Calculated properties

With r2SCAN, we obtain for RuSi (space group Pm-3m) (in shear on (123) along [11-1], other stresses relaxed) a volume change (at 1.4% shear strain) of 0.0 %, a volume change (at 3.5% shear strain) of 0.1 %, a volume change (at 7% shear strain) of 0.5 % and a volume change (at 10.5% shear strain) of 1.0 %.